First-principles data

Formula & System & Functional & Remark & Result \\
\hline
polar Pca2₁ phase of HfO₂ with 18.8 cat.% Ti & cell and ions relaxed to zero stress, single Hf₂₆Ti₆O₆₄ SQS cell, single-domain state, 1 along the long axis, 3 along P measured from the fluorite phase & DFT-HSE06 & not checked against measurements; uncertain, as one strain is very soft; functionals disagree widely & piezoelectric coefficient d33 -16.3 pm/V \\
(In, Y)-codoped w-AlN with In on 12.5% and Y on 12.5% of cation sites & no applied stress, one SQS realization with cell contents Al₃₆In₆Y₆N₄₈, uniformly poled (one domain) & DFT-HSE06 & not checked against measurements & elastic stiffness C11 314 GPa; elastic stiffness C12 133 GPa; elastic stiffness C13 116 GPa; elastic stiffness C33 291 GPa; elastic stiffness C44 92 GPa \\
sinoite (Si₂N₂O) & defect pair of a N vacancy defect and an Al-on-Si substitution, charge -1, spin 1/2, about C1 symmetry, nucleus: Si with 1 O at 1.65 Å and 2 N at 1.74 to 1.77 Å, 2.99 Å from the atom with the most spin & DD-PBE0 on HSE06 geometries & - & Voronoi spin population of the atom 0.289 electrons \\
gaseous GeMe2(NH2)⁻ & singlet, anion of: amidodimethylgermanium & ωB97X-D3(BJ) & - & shortest distance from the central germanium atom to a ligand carbon atom 2.033 Å; center-to-ligand d_max(Ge–C) 2.049 Å; d(Ge–N) 1.953 Å; angle between two Ge–C bonds 94 deg; min ∠C-Ge-N 95 deg; widest C–Ge–N angle 98 deg \\